DFT results

a-InGaZnO₄ (cooling rate 270 K/ps), O atom (bonded to 2 In and 1 Zn at 1.96 to 2.13 Å), pristine structure from quench run 6 by LAK on r2SCAN geometries (remark: such values missed their lab check; a learned potential made the glass) -> quadrupole coupling C_Q of ¹⁷O 5.21 MHz